First-principles data

crystal; system; functional; d_min(N_ads-Pt_surf) [Å]
(CH3)3SiN(CH3)2 adsorbed on bare Pt(111); molecularly adsorbed at 0.94 per nm²; rev-vdW-DF2; 2.29